Crystal; Space group; Case; Functional; Remark; Result
TaV2WTe8; Imm2; -; r²SCAN+rVV10; -; "DOS within ~0.4 eV of EF 0.412 states/eV per atom; spin polarisation in the vicinity of the Fermi level 20.79 %; maximum local spin moment 1.311 μB"
Sr2Ca6Ir (111) surface; Fm-3m, no. 225; 6.5 Å thick; optB88-vdW; doubtful; DOS within ~0.2 eV of EF 0.550 states/eV per atom
V2PtNi8; C2/m, no. 12; -; PBEsol; -; DOS within ~0.4 eV of EF 1.169 states/eV per atom
CeNiZn (10-10) surface; P-62m, no. 189; 5.9 Å thick; PBEsol+SOC; -; "DOS within ~0.2 eV of EF 2.800 states/eV per atom; maximum local spin moment 0.735 μB; largest absolute orbital contribution to an atom's magnetic moment 0.776 μB"